Calculated properties

Formula	System	Functional	Electron work function [eV]
MnCoPtGa	(110)-cut slab, ~8 Å thick, outermost Co replaced by Fe	r2SCAN	4.61